| formula | symmetry | method | result |
|---|---|---|---|
| monoclinic praseodymium erbium sulfide (PrEr3S6) | P21/m | r²SCAN | electron effective mass me* along the b direction 0.40 m0; effective electron mass at 17° to the ab-plane normal 0.89 m0; electron effective mass me* at 17° from a 1.4 m0 |
| orthorhombic intermetallic GdIn | Pmmm | r²SCAN | interband ε2 averaged over 800–2500 nm 26 |
| TaV5Sn2 | P-4m2 | r²SCAN | occupation n_5d per Ta atom 4.2; EF-referenced center of mass of the occupied Ta 5d partial DOS -2.05 eV; occupation n_3d per V atom 4.0; EF-referenced center of mass of the occupied V 3d partial DOS -1.44 eV; occupation n_5s per Sn atom 1.3; EF-referenced center of mass of the occupied Sn 5s partial DOS -8.56 eV |
| trigonal tin selenide (Sn2Se3) | P-3m1 | r²SCAN+rVV10 | rigidity modulus 17.5 GPa; tensile modulus 45.4 GPa; Poisson's ratio σ 0.30; density 6.03 g cm⁻³; bulk modulus of elasticity 36.2 GPa; universal anisotropic index 0.81 |